{"compound": "clean NiAl(110)", "system": "surface Ni atom (bonded to 6 Al and 4 Ni, and to In of the adsorbate; 0.2 Å below the adsorbate-free surface's top heavy atom) beside intact adsorbed InCl3, coverage 1.08 per nm²", "method": "r2SCAN+rVV10", "shortest Ni–Al bond [Å]": 2.37, "length of the longest nickel–aluminum bond [Å]": 2.55, "shortest Ni–Ni bond length [Å]": 2.73, "longest Ni-Ni bond distance [Å]": 2.97, "length of the Ni-In bond to the adsorbed species [Å]": 2.45}
{"compound": "wurtzite-type Ga0.75Sc0.25N containing O at 6.25% of anion sites and charge-balancing cation vacancies at 2.08% of cation sites", "system": "stress-free, one quasi-random Ga35Sc12N45O3 cell", "method": "r2SCAN", "remark": "not checked against measurements", "piezoelectrically stiffened longitudinal sound velocity along the c axis [km/s]": 7.18}
{"compound": "H interstitial in amorphous In-Ga-Zn-O (In:Ga:Zn = 2:1:1)", "system": "171-atom sample no. 4", "method": "HSE06 (relaxed in HSE06)", "remark": "a learned potential made the glass; the activation energy is too high, to judge by measurements", "Em (long-range, from the deepest site), q = +1 [eV]": 1.16}
{"compound": "the gas-phase dissociative electron attachment e⁻ + Si(NC4H8) → Si⁻ + NC4H8", "system": "ligand: pyrrolidino", "method": "r2SCAN-D4//ωB97X-D3(BJ)", "remark": "not checked against measurements", "reaction threshold energy from thermochemistry at 0 K [eV]": 2.20}
{"compound": "Ru(0001)-(2×2) with 0.25 ML of O in hcp sites", "system": "surface Ru atom (bonded to O and 9 Ru, and to F of the adsorbate; 1.1 Å below the adsorbate-free surface's top heavy atom) beside reacted SF6 (split into F3S (with no bond to the surface) and 3 × F (on Ru)), coverage 0.99 per nm²", "method": "PBEsol ΔSCF on r2SCAN+rVV10 geometries", "remark": "its lab check passed, but had no case like this; other products may be lower", "Ru 3d5/2 BE (vs. EF, one-point calibration to experiment) [eV]": 280.20, "binding energy offset of the ruthenium 3d5/2 photoemission peak from the substrate's own peak [eV]": 0.20}
{"compound": "isolated slab with 6 metal-atom layers built from bulk P21/c ZrO2 in the (001) orientation", "system": "with 4 H2O taken up on each face per 27 Å² cell", "method": "r2SCAN+rVV10", "remark": "not checked against measurements", "relative energy ΔE taking the bulk m-phase (P21/c) and isolated H2O at 0 K as zero [meV per cation]": -290.2}
{"compound": "InNbS2", "space_group": "P-6m2, #187", "method": "RPBE + Boltzmann transport with electron-phonon scattering", "remark": "the same calculation in r2SCAN missed its lab check", "phonon-limited electrical resistivity along a at 295 K [uOhm cm]": 50.7, "c-axis phonon-limited resistivity at 295 K [uOhm cm]": 71.0, "phonon-limited electrical resistivity at 295 K from the direction-averaged conductivity [uOhm cm]": 56.0, "electron mean free path λ at 295 K, from the ρλ product and the phonon-limited resistivity [nm]": 4.11}
{"compound": "AlN(10-10), with one NH2 on each top Al and one H on each top N, after adsorbing 4.3 HF per nm²", "system": "removal of one surface atom as AlF3(g), 0.93 nm² cell", "method": "HSE06//r2SCAN+rVV10", "remark": "not checked against measurements; an upper bound", "energy cost of removal at the easiest site found, with any ligands abstracted from the surface [eV]": 7.82}
{"compound": "hydroxylated anatase TiO2(001) (4.7 terminal OH per nm²) with adsorbed CF4", "system": "coverage 0.78 per nm², intact", "method": "RPBE-D3//r2SCAN+rVV10", "remark": "not checked against measurements; the real surface's reconstruction is left out", "E_slab+ads − E_slab − E_ads,free [eV]": -0.17}
{"compound": "silver", "space_group": "Fm-3m, #225", "system": "hexagonal stacking inclusion, four layers thick, on (111), both faces together", "method": "PBEsol on r2SCAN geometries", "remark": "not checked against measurements", "planar fault energy [mJ/m²]": 51.2}
{"compound": "otherwise H-covered Si(110)", "system": "reaction AsH3(g) → AsH2* + H* (dissociative adsorption) at two bonded surface atoms (bare Si and bare Si), 1.25 nm² cell", "method": "HSE06-D3(BJ)//r2SCAN+rVV10 with a ωB97M-V cluster correction", "remark": "not checked against measurements", "energy of adsorption before reaction, with negative values for bound states [eV]": -0.88, "overall reaction energy, from the separated reactants to the product [eV]": -2.62}
{"compound": "gaseous CF2=CFCH=CH2", "system": "name: 1,1,2-trifluoro-1,3-butadiene", "method": "PBE0-D3(BJ)//ωB97X-D3(BJ)", "remark": "this method's mean absolute error is over its lab check's limit", "electron affinity E(optimized neutral) − E(optimized anion) [eV]": 0.11}
{"compound": "rutile TiO2 with 1 Ti replaced by Y and 1 interstitial hydrogen in a supercell of 8 formula units", "system": "lowest arrangement found, stress-free, space group P1, the ideal rutile cell's axes a ≤ b", "method": "PBEsol", "remark": "not checked against measurements; undoped rutile TiO2 comes out much too soft; includes local shifts around the defects", "mean Ti polar displacement along the a axis [Å]": 0.083, "average b-axis polar displacement of titanium atoms [Å]": 0.053, "c component of the average Ti polar displacement [Å]": 0.014}
{"compound": "O interstitial in amorphous In-Ga-Zn-O (In:Ga:Zn = 2:1:2)", "system": "at a site where it rests at charge 0 as a peroxide ion, with O bonded to Ga at 1.98 Å, In at 2.24 Å, and O bonded to Zn at 1.95 Å, Zn at 1.99 Å, Fermi level at the conduction band minimum, against ½O2", "method": "HISS", "remark": "a learned potential made the glass; not checked against measurements, and a related check on crystals missed; a single hole may be bound too weakly; one site in one model; a lower form of another sort isn't counted", "formation energy in charge state -1 [eV]": 0.16}
{"compound": "rock-salt MgO with 2 Be for Mg in 16 formula units", "system": "one quasi-random cell, (111) film clamped to the lattice of VN, space group P1, pseudocubic axes a ≤ b ≤ c, single domain at 0 K and fixed strain", "method": "PBEsol", "remark": "not checked against measurements; r2SCAN+rVV10 misses the rise in permittivity seen in real (Be,Mg)O films", "large-signal out-of-plane permittivity over ±1 MV/cm": 9.97, "out-of-plane induced polarization at 1 MV/cm (stiffer sense) [μC/cm2]": 0.79, "out-of-plane energy storage density at 1 MV/cm (stiffer polarity) [J/cm³]": 0.40}
{"compound": "low-density amorphous structure of InGaZnO4 at 5.24 grams per cubic centimetre", "system": "O atom (bonded to 1 Ga and 2 Zn; 3.83 Å from the defect) at interstitial H (charge -1; as a hydroxyl; nearest metals Zn at 2.4 Å, Zn at 2.4 Å, Ga at 2.7 Å, In at 3.0 Å and Zn at 3.4 Å)", "method": "LAK on r2SCAN geometries", "remark": "such values missed their lab check; a learned potential made the glass; metals trap two of the electrons, and in HSE06 such forms are almost never as stable as charge +1; includes a lasting rearrangement of the glass", "nuclear quadrupole coupling constant C_Q of ¹⁷O [MHz]": 4.56}
{"compound": "SiN adsorbed on Ru/Si-terminated CsCl-type RuSi(110)", "method": "rev-vdW-DF2", "remark": "this method missed its lab check", "formation energy taking NH3(g), SiH4(g) and H2(g) as reference states [eV]": -0.01}
{"compound": "a-Ga-Zn-O (cation ratio Ga:Zn = 5:1)", "system": "Zn atom (bonded to 3 O; to 4 O without the defect; 3.97 Å from the defect) at an O vacancy holding one H (charge +1; as H on metal; the missing O was bonded to 3 Ga; nearest metals Ga at 1.7 Å, Ga at 1.8 Å, Ga at 2.2 Å, Ga at 3.5 Å and Ga at 3.5 Å)", "method": "r2SCAN", "remark": "not checked against measurements; a learned potential made the glass; without the cell's charged background, about 0.2 eV higher per unit of positive charge; with the core hole its sign may differ", "Zn 1s binding energy shift in the initial-state approximation, relative to the Zn mean in the pristine film [eV]": 0.41, "Zn 1s binding energy shift in the initial-state approximation, relative to the same atom without the defect [eV]": 0.47}
{"compound": "tetragonal P42/nmc HfO2 with Ti substituting 6.25% of the cations", "system": "clamped to the polar phase's (111) plane at +1% biaxial strain, in its own lowest orientation, one quasi-random Hf30Ti2O64 cell", "method": "r2SCAN+rVV10", "remark": "this method missed its lab check; the tetragonal cell is distorted, and is tetragonal only on average", "mean strain-clamped static permittivity, electronic plus ionic": 56.0, "static κ normal to the film at fixed strain, fourfold axis about 55° off the film normal": 61.8, "lowest principal clamped static permittivity ε^S": 18.2, "intermediate principal value of the clamped static dielectric tensor": 49.1, "largest principal static dielectric constant at fixed strain": 100.6}
{"compound": "gaseous AgCl(N2)⁺", "system": "doublet, cation of: chloro(dinitrogen)silver", "method": "ωB97X-D3(BJ)", "distance between the silver and chlorine atoms [Å]": 2.406, "silver–nitrogen distance (centre to ligand) [Å]": 2.219, "θ_Cl-Ag-N [°]": 180}
{"compound": "tungsten", "space_group": "Im-3m, #229", "system": "magnesium on the tungsten sublattice at the γus configuration for (110) slip by 1/2[1-11]", "method": "r2SCAN", "Bader charge of Mg at the site nearest the fault plane [e]": 1.57, "distance between magnesium and its closest atom, for Mg on the site nearest the fault plane [Å]": 2.767, "Bader charge on Mg in the bulk-like region far from the fault [e]": 1.59, "shortest interatomic distance to Mg at a site far from the fault [Å]": 2.783, "defect relaxation volume away from the fault, in the bulk-like region [Å³]": 0.4}
{"compound": "boron-doped GaN, hexagonal BN-like polymorph with planarity enforced, 4.17% cation-site doping", "system": "clamped to the wurtzite phase's (0001) plane at +3% biaxial strain, one quasi-random Ga46B2N48 cell", "method": "r2SCAN+rVV10", "volume/cation [Å³]": 22.17, "unit-cell c/a ratio": 1.498, "σ∥ (mean in-plane stress, tensile positive) [GPa]": -0.9}
{"compound": "amorphous In-Ga-Zn-O (In:Ga:Zn = 1:1:2)", "system": "metal atom (of those within 4 Å) whose 1s level changes most at interstitial H (charge +1)", "method": "HSE06 ΔSCF on r2SCAN geometries", "remark": "not checked against measurements; a learned potential made the glass", "dispersion (1 s.d.) of gallium 2p core-level shifts among the 7 such sites occupied by gallium [eV]": 0.17}
{"compound": "clean TiN(100)", "system": "bis(cyclopentadienyl)dimethylhafnium adsorbed, 1.16 nm² cell", "method": "r2SCAN+rVV10", "μ_cell(after adsorption) − μ_cell(before adsorption), positive for the positive end outward [e Å]": 0.50, "adsorbate-induced work function shift [eV]": -0.78, "ΔZPE for adsorption [eV]": 0.03, "entropy change upon adsorption within the harmonic approximation, T = 250 °C, p = 1 bar [J/(mol K)]": -196}